First-principles data

According to PBEsol, MgZnO$_{2}$ (I4$_{1}$/amd) has a lowest ω$_{opt}$(Γ) (< 0 if imaginary) of 158.2 cm^-1, an average lattice thermal conductivity at 300 K of 14.92 W/(m K), a κ$_{lat}$ ⊥ c at 300 K of 15.39 W/(m K), a lattice contribution to the c-axis thermal conductivity at 300 K of 13.99 W/(m K) and an average lattice thermal conductivity of the isotopically pure crystal at 300 K of 15.11 W/(m K).
According to r2SCAN+D3(BJ), YSeI (Pmmn) ((001)-plane biaxial strain: -3%, cell clamped out of plane) has a lowest ω$_{opt}$(Γ) (< 0 if imaginary) of 40.48 cm^-1.
At the HISS level, LaAg$_{2}$GeSi (I4mm) (under biaxial strain of +2.4% in the (001) plane) shows a lowest ω$_{opt}$(Γ) (< 0 if imaginary) of 76.18 cm^-1.
At the SevenNet-0 (machine-learned potential) level, Ga3Al2P2Sb3 (R3m) shows a lowest ω$_{opt}$(Γ) (< 0 if imaginary) of 27.16 cm^-1.
At the r2SCAN level, 2H-SiC (P63mc) (+1.6% biaxial strain in the (11-20) plane) shows a lowest ω$_{opt}$(Γ) (< 0 if imaginary) of 269.3 cm^-1, a direction-averaged optical dielectric constant of 6.676 and a n$_{avg}$ (long-wavelength limit, mean over directions) of 2.584. Measurements on unstrained SiC (2H, P63mc) find an electronic permittivity of 6.51 (in the basal plane) and a refractive index of 2.6686 (at 500 nm).
At the PET-OMat-S (machine-learned potential) level, Cd$_{4}$HgS$_{3}$Te$_{2}$ (R3m) shows a lowest ω$_{opt}$(Γ) (< 0 if imaginary) of 19.45 cm^-1.
At the r2SCAN level, Cs$_{3}$AuBr$_{2}$ (I4/mmm) (constrained to the Cs$_{3}$AuI$_{2}$ lattice) shows a lowest ω$_{opt}$(Γ) (< 0 if imaginary) of 20.40 cm^-1.
At the r2SCAN level, Al$_{5}$P$_{3}$AsSb (R3m) shows a lowest ω$_{opt}$(Γ) (< 0 if imaginary) of 51.05 cm^-1.
According to CHGNet 0.3.0 (machine-learned potential), Cu$_{2}$GeS$_{3}$ (copper germanium sulfide) (Imm2) (+1.2% axial strain in the [001] direction) has a lowest ω$_{opt}$(Γ) (< 0 if imaginary) of 17.75 cm^-1.
According to SevenNet-l3i5 (machine-learned potential), Al$_{2}$B$_{3}$P$_{4}$Sb (R3m) has a lowest ω$_{opt}$(Γ) (< 0 if imaginary) of 74.05 cm^-1.
At the r2SCAN level, Sc$_{3}$Cu$_{2}$Zn (P4/mmm) (-0.5% axial strain in the [110] direction) shows a lowest ω$_{opt}$(Γ) (< 0 if imaginary) of 103.5 cm^-1.
At the HSE06 level, Ti$_{2}$Si$_{3}$C$_{5}$ (P3m1) (constrained to the W$_{2}$Si$_{3}$C$_{5}$ lattice) shows a lowest ω$_{opt}$(Γ) (< 0 if imaginary) of 46.63 cm^-1.
According to BEEF-vdW, NbFeCoSi (F$\bar{4}$3m) has a lowest ω$_{opt}$(Γ) (< 0 if imaginary) of 209.4 cm^-1.
According to PBEsol, Al$_{6}$N$_{5}$P (P31m) has a lowest ω$_{opt}$(Γ) (< 0 if imaginary) of 196.1 cm^-1, a direction-averaged optical dielectric constant of 5.612, an average lattice thermal conductivity at 300 K of 69.35 W/(m K), a κ$_{lat}$ ⊥ c at 300 K of 66.95 W/(m K), a lattice contribution to the c-axis thermal conductivity at 300 K of 74.16 W/(m K) and an average lattice thermal conductivity of the isotopically pure crystal at 300 K of 69.38 W/(m K).
At the SevenNet-l3i5 (machine-learned potential) level, BaRhCl6 (R-3m) shows a lowest ω$_{opt}$(Γ) (< 0 if imaginary) of -31.47 cm^-1.
At the PBEsol level, MgLuZn (P$\bar{6}$2m) shows a lowest ω$_{opt}$(Γ) (< 0 if imaginary) of 73.81 cm^-1.
At the PBEsol level, MgV2Se4 (C2/m) shows a lowest ω$_{opt}$(Γ) (< 0 if imaginary) of 110.5 cm^-1.
According to SevenNet-0 (machine-learned potential), RbCdLaF$_{6}$ (P312) has a lowest ω$_{opt}$(Γ) (< 0 if imaginary) of 53.47 cm^-1.
According to PET-OMat-S (machine-learned potential), KRbLaYTe4 (P2/m) (-0.8% biaxial strain in the (001) plane) has a lowest ω$_{opt}$(Γ) (< 0 if imaginary) of 42.51 cm^-1.
According to PBEsol, Cu2CdSiSTe2Se (Cm) (+2.4% shear strain between [100] and [010]) has a lowest ω$_{opt}$(Γ) (< 0 if imaginary) of 39.93 cm^-1.
At the r2SCAN level, TiTaMnIr (F$\bar{4}$3m) shows a lowest ω$_{opt}$(Γ) (< 0 if imaginary) of 161.1 cm^-1.
At the PBEsol level, Al$_{2}$AsSbO$_{8}$ (Cmmm) shows a lowest ω$_{opt}$(Γ) (< 0 if imaginary) of 155.9 cm^-1, a direction-averaged optical dielectric constant of 4.088 and a n$_{avg}$ (long-wavelength limit, mean over directions) of 2.022.
At the PBEsol level, BaCaGe$_{4}$S$_{10}$ (P1) shows a lowest ω$_{opt}$(Γ) (< 0 if imaginary) of 45.14 cm^-1.
According to PBEsol, HfGa$_{2}$ (Cmcm) has a lowest ω$_{opt}$(Γ) (< 0 if imaginary) of 73.65 cm^-1.
According to rVV10, BSeF (Amm2) (constrained to the BSF lattice) has a lowest ω$_{opt}$(Γ) (< 0 if imaginary) of 93.46 cm^-1.
At the WC level, K$_{2}$AlInTe$_{4}$ (I$\bar{4}$2m) shows a lowest ω$_{opt}$(Γ) (< 0 if imaginary) of 52.38 cm^-1.
According to r2SCAN, MoAs$_{2}$ (molybdenum diarsenide) (P$\bar{6}$m2) (constrained to the CrAs$_{2}$ lattice) has a lowest ω$_{opt}$(Γ) (< 0 if imaginary) of 191.5 cm^-1.
According to r2SCAN, BaSr$_{2}$Zn$_{3}$O$_{6}$ (C2) (at p = 3 GPa) has a lowest ω$_{opt}$(Γ) (< 0 if imaginary) of 54.35 cm^-1, a direction-averaged optical dielectric constant of 3.733 and a n$_{avg}$ (long-wavelength limit, mean over directions) of 1.932.
According to PBEsol, YCuMnGe$_{2}$ (I$\bar{4}$m2) (+1.5% axial strain in the [110] direction) has a lowest ω$_{opt}$(Γ) (< 0 if imaginary) of 101.4 cm^-1.
According to PBEsol, Na$_{4}$CuI$_{5}$ (Immm) has a lowest ω$_{opt}$(Γ) (< 0 if imaginary) of -84.75 cm^-1, a direction-averaged optical dielectric constant of 4.331 and a n$_{avg}$ (long-wavelength limit, mean over directions) of 2.081.
At the MACE-MPA-0 (machine-learned potential) level, PtCu2 (Fm-3m) shows a lowest ω$_{opt}$(Γ) (< 0 if imaginary) of 141.2 cm^-1.
At the LC-ωPBE level, Y$_{2}$Sc$_{3}$N$_{5}$ (C2/m) shows a lowest ω$_{opt}$(Γ) (< 0 if imaginary) of 160.6 cm^-1.